Calculated properties

crystal, space group, case, method, remark, result, experiment
w-CdS with a 180° domain wall on (21-30), -, "an IDB* with a kink every 2½ cells, whose step moves those kinks, at +3% biaxial strain across the polar axis", r2SCAN+rVV10, -, "average bond length of Cd in the domain interior 2.562 Å; mean bond length of Cd at the wall 2.567 Å; Cd mean bond length (moving domain wall, transition state) 2.578 Å", -
P63mc 4H-SiC with 6.25% Sn occupancy of the Si sublattice (3.0×10²¹ cm⁻³), -, "periodic array of neutral dopants, site beside 4 C (hexagonal), at the undoped r2SCAN lattice, site symmetry 3m, no spin-orbit coupling", r2SCAN meta-GGA, "not checked against measurements; another form is close in energy, and other methods may prefer it", shift of the lowest split CBM level upon doping -0.088 eV; CB-edge spectral weight in the lowest split level 23 %; shift with doping of the next-to-lowest level of the split conduction band minimum (CBM) 0.057 eV; spectral weight of the first excited sublevel of the split conduction band minimum (CBM) 45 %; energy shift upon doping of the third-lowest level of the split conduction band minimum 0.243 eV; spectral weight of the third-lowest level into which the conduction band edge splits 18 %, -
RuAl, Pm-3m, complex of one Al atom on an Ru site and one Ru vacancy, DFT (PBEsol), the same calculation in r2SCAN missed its lab check on diffusion in compounds; uses lower magnetic states in which it wasn't relaxed, effective E_f of the defect in stoichiometric material at 300 °C 2.57 eV, -
non-crystalline Si3N4 with surface concentrations [NH2] = 4.3 nm⁻² and [NH] = 4.3 nm⁻², -, "etch step (*N)2SiF2 + HF(g) + H2O(g) → (*N)SiF3 + *NH + H2O(g) (HF breaking the Si-N back bond, with H2O as the proton's relay; once the site has reacted with 1 HF), at the Si that starts bonded to F at 1.59, F at 1.61, N at 1.73 and N at 1.75 Å, whose 1.73 Å bond breaks, 1.16 nm² cell", r2SCAN+rVV10, "not checked against measurements; its edge-sharing tetrahedra may be unusually reactive; one patch of a glass that a learned potential made; one site of one small amorphous model; the surface is metastable, as it has a lower form", overall reaction energy (isolated reactants to isolated products) -0.26 eV; E(adsorbed products) − E(separated reactants) -0.83 eV, -
polar orthorhombic (Pca21) HfO2, -, "(111) film at +2% biaxial strain, uniform polarization reversal with oxygen crossing the cation planes, through Pbcm", DFT (PBEsol), the same calculation in r2SCAN+rVV10 missed its lab check; real films switch at far lower fields, "intrinsic coercive field from max. dE/dP along the path, forward switching 18.3 MV/cm; homogeneous-switching coercive field from the path's steepest slope, backward 18.3 MV/cm", -
InGaZnO4 in a low-density amorphous state at 5.24 g/cm³, -, "O atom (bonded to 2 Ga and 1 Zn at 1.81 to 1.97 Å), defect-free, quenched sample 3", HSE06 on r2SCAN geometries, such values missed their lab check; a learned potential made the glass, ¹⁷O NMR quadrupolar coupling parameter C_Q 5.34 MHz, -
amorphous SiO2 slab bearing 4.1 OH per square nanometer of surface, -, "band of the O-H stretch of hydrogen-bonded OH bonded to Si (the 2nd highest in wavenumber of 3 such; one mode per cell) at the reacting site after the step O-H* + SiMe2(NMe2)2 → O-SiMe(NMe2)2* + CH4, 1.5 nm² cell", rev-vdW-DF2, "not checked against measurements; one small patch, and a learned potential made the glass; the product may have lower forms", "integrated IR absorption intensity per cell, polarised along the surface normal 0.1 km/mol", -
bare Mo(110), -, "reaction Hhfac → C5HF6O2* + H* (by C-H scission; Hhfac = hexafluoroacetylacetone (enol)), 1.12 nm² cell", r2SCAN+rVV10, -, C–H separation at the saddle point for the bond that breaks 1.42 Å; lower bound on the imaginary frequency of the transition state 966 cm-1; ΔZPE‡ relative to the separated reactants -0.22 eV, -
amorphous In-Ga oxide (In:Ga = 3:1), -, "In atom (bonded to 6 O; 3.71 Å from the defect) at an O vacancy holding one H (charge -1; as H on metal; the missing O was bonded to 2 In and 2 Ga; nearest metals Ga at 2.0 Å, In at 2.2 Å, In at 2.4 Å, Ga at 2.5 Å and Ga at 3.3 Å)", r2SCAN meta-GGA, "not checked against measurements; a learned potential made the glass; it may ionize in a larger cell; metals trap two of the electrons, and in HSE06 such forms are almost never as stable as charge +1; includes a lasting rearrangement of the glass; without the cell's charged background, about 0.2 eV higher per unit of positive charge; with the core hole its sign may differ", "initial-state indium 1s core-electron binding energy minus its mean value in the film without defects -0.44 eV; In 1s binding energy shift without final-state effects, relative to the same atom in the absence of the defect -0.15 eV", -
gaseous BeH2⁺, -, "doublet, in loosely held pieces, cation of: beryllium dihydride", ωB97X-D3(BJ), -, Be Hirshfeld charge 0.76 e; Hirshfeld atomic charge of each H 0.12 e; Hirshfeld spin population on the Be atom 0.92; Hirshfeld spin density on each hydrogen atom 0.04, -
rutile TiO2 with 4 Ta for Ti and 1 Ti vacancy in 16 formula units, -, "lowest arrangement found, stress-free, space group F222", r2SCAN+rVV10, not checked against measurements; the rutile cell can't hold a distortion that may lower it, proportion of the valence band edge derived from oxygen states 0.98; fractional contribution of titanium to the conduction band edge 0.88; fractional contribution of tantalum to the conduction band edge 0.07; fractional contribution of oxygen to the conduction band edge 0.06, -
bare monoclinic ZrO2(-111), -, "ordered monolayer of the carboxylic acid C7H6O2 (R-COOH → RCOO* + H*, R = phenyl, H* on a surface anion)", r2SCAN+rVV10 on rev-vdW-DF2 geometries, this kind of calculation missed its lab check, coverage Γ with the lowest energy per adsorbed molecule (2.25 or 4.51) 2.25 molecules/nm², -
Ru(40-41) surface, P6_3/mmc, "unreconstructed, terrace ending in a close pair of planes, vicinal to (10-10), second lowest-energy edge termination in PBEsol, whose least coordinated atom is Ru with 6 neighbours", DFT (PBEsol), not checked against measurements, vacuum work function 4.65 eV, "Ru (hexagonal close packed, P63/mmc): work function 4.71 eV"
"amorphous multicomponent oxide with In, Ga and Zn cations in a mole ratio of 10:1:1", -, "O atom (bonded to 4 In at 2.10 to 2.52 Å), defect-free, quenched sample 3", LAK on r2SCAN geometries, such values missed their lab check; a learned potential made the glass, ¹⁷O NMR quadrupolar coupling parameter C_Q 2.57 MHz, -
"amorphous multicomponent oxide with In, Ga and Zn cations in a mole ratio of 5:1:3", -, "O atom (bonded to 1 In, 1 Ga and 1 Zn; 1.89 Å from the defect) at an O vacancy holding two H (charge +2; as one H on metal and a hydroxyl; the missing O was bonded to 3 In and 1 Ga; nearest metals Ga at 1.8 Å, In at 2.3 Å, In at 2.3 Å, In at 2.3 Å and In at 3.5 Å)", r2SCAN meta-GGA, such values missed their lab check; a learned potential made the glass, ¹⁷O NMR quadrupolar coupling parameter C_Q 4.72 MHz; EFG asymmetry parameter η 0.14, -
elementary step CHNH* → CH* + NH* on θ-CuAl2(001) with Al termination, -, -, optB88-vdW//rev-vdW-DF2, not checked against measurements, "surface reaction energy ΔE, each adsorbate in its own cell -1.53 eV", -